| crystal | space group | case | method | remark | result |
|---|---|---|---|---|---|
| CrGaSe3 | Cc | - | HISS | - | calculated largest gap near EF 1.378 eV; calculated electronic gap between occupied and empty levels 1.378 eV; maximum site-projected spin moment 3.192 μ_B |
| Sc2Ir3Rh3B4 | P2/m | Pd substituting for Rh (site 1 of 3), 1 in 6 | BLYP | doubtful: it includes the strain energy of another functional's geometry | substitutional energy 0.54 eV |